{"compound": "IrCl2 adsorbed on Si-terminated IrSi(011) (axes b < a < c)", "method": "rev-vdW-DF2", "smallest bond length between Ir of the adsorbate and Si of the surface [Å]": 2.40, "shortest Ir-Ir bond length at the adsorbate/surface interface [Å]": 2.65, "smallest bond length between Cl of the adsorbate and Si of the surface [Å]": 2.25, "longest Ir-Cl bond length in the adsorbate [Å]": 2.52}